Simulation summary

Q: What does one-shot HSE06 on r²SCAN+rVV10 orbitals and geometries give for a free-standing (100) slab of polar orthorhombic (Pca21) Hf0.5Zr0.5O2 with 6 cation layers (polar axis c, Hf and Zr in alternate planes, 1×2 cell, bare, doped with 1 Sr for Hf and 1 O vacancy per 51 Å² cell, dopants in the middle layers) (remark: not checked against measurements)?
A: The solution energy relative to rock-salt SrO and monoclinic HfO2 is 1.171 eV per Sr.